First-principles data

hexagonal Ru2Ni2GeSi in P-6m2 / DFT (PBE) / density 9.247 g/cm³ / mean distance to the nearest neighbour 2.428 Å / lattice constant a 3.999 Å / lattice constant c 5.447 Å / mean distance from the Ru site to its 14 nearest neighbours 2.687 Å
ZnIn2Se4 in Aem2 / DFT (PBEsol) / density 5.502 g/cm³ / mean distance to the nearest neighbour 2.515 Å / lattice constant a 8.021 Å / lattice constant b 8.029 Å / lattice constant c 11.45 Å [lab value: ZnIn2Se4 (defect chalcopyrite, I-4): density 5.44 g/cm³]
orthorhombic MoCr2Sn6 in C222 / DFT (PBE) (remark: not the ground state) / density 8.149 g/cm³ / mean distance to the nearest neighbour 2.918 Å / lattice constant a 5.348 Å / lattice constant b 9.197 Å / lattice constant c 7.558 Å / mean distance from the Sn site to its 10 nearest neighbours 3.029 Å
orthorhombic MgHgSeTe in Pmm2 / DFT (PBE) / density 5.586 g/cm³ / mean distance to the nearest neighbour 2.700 Å / lattice constant a 4.520 Å / lattice constant b 4.526 Å / lattice constant c 6.269 Å / mean distance from the Mg site to its 4 nearest neighbours 2.712 Å
orthorhombic In2GaS3 in Immm / r2SCAN meta-GGA / density 5.137 g/cm³ / mean distance to the nearest neighbour 2.714 Å / lattice constant a 3.852 Å / lattice constant b 5.663 Å / lattice constant c 11.72 Å / mean distance from the S site to its 6 nearest neighbours 2.774 Å
orthorhombic In2GaAlN4 in Aem2 / DFT (PBE) / density 5.915 g/cm³ / mean distance to the nearest neighbour 1.981 Å / lattice constant a 6.772 Å / lattice constant b 6.736 Å / lattice constant c 9.413 Å
orthorhombic HfSnS4 in Cmmm / DFT (PBE) / density 5.035 g/cm³ / mean distance to the nearest neighbour 2.523 Å / lattice constant a 8.558 Å / lattice constant b 8.709 Å / lattice constant c 3.765 Å / mean distance from the S site to its 3 nearest neighbours 2.561 Å
LiFeBiNbO6 in Pm / DFT (PBEsol) / density 5.592 g/cm³ / mean distance to the nearest neighbour 1.917 Å / lattice constant a 4.775 Å / lattice constant b 3.742 Å / lattice constant c 7.667 Å / β of the conventional cell 92.90 °
cubic Sc3BSn in Pm-3m / DFT (PBEsol) / density 4.509 g/cm³ / mean distance to the nearest neighbour 2.491 Å / lattice constant a 4.600 Å / mean distance from the Sn site to its 12 nearest neighbours 3.253 Å [lab value: a = 4.571 Å (antiperovskite)]
tetragonal Cs2AuScI6 in P4/mmm / r2SCAN meta-GGA / density 4.971 g/cm³ / mean distance to the nearest neighbour 3.104 Å / lattice constant a 5.771 Å / lattice constant c 12.73 Å / mean distance from the Sc site to its 6 nearest neighbours 2.877 Å
tetragonal ordered Hf0.25Ti0.75O2 in I-42m / DFT (PBEsol) / density 6.216 g/cm³ / mean distance to the nearest neighbour 1.897 Å / lattice constant a 4.834 Å / lattice constant c 10.29 Å / mean distance from the Ti site to its 4 nearest neighbours 1.893 Å
hexagonal Hf4CdSnC2 in P-6m2 / DFT-LDA / density 12.08 g/cm³ / mean distance to the nearest neighbour 2.443 Å / lattice constant a 3.261 Å / lattice constant c 14.47 Å / mean distance from the Hf site to its 3 nearest neighbours 2.239 Å